Computed values

- WTa₂S₅Te (space group P3m1): LDA E_f -1.0 eV atom⁻¹
- WIrCu (space group P4/nmm): HSE06 (remark: doubtful: it includes the strain energy of another functional's geometry) E_f 0.0 eV atom⁻¹
- Zn2GeSiAs4 (space group I-4): LDA E_f -0.2 eV atom⁻¹
- CaF2 (space group Fm-3m): RPA@r²SCAN E_f -4.2 eV atom⁻¹ [expt.: formation enthalpy -1228 kJ/mol, or -4.2425 eV/atom (298 K)]
- ScNb₃Zr₂ (space group P-62m): HSE06 (remark: doubtful: it includes the strain energy of another functional's geometry) E_f 0.2 eV atom⁻¹
- Mg₄GeTe₃S₂ (space group Cm): LDA (remark: doubtful: it includes the strain energy of another functional's geometry) E_f -0.9 eV atom⁻¹
- Ta₃VC₂Si₂ (space group Pm): r2SCAN E_f -0.5 eV atom⁻¹
- Mg2Cd3SSe4 (space group Imm2): PET-MAD-S 1.6 (machine-learned potential) E_f -1.1 eV atom⁻¹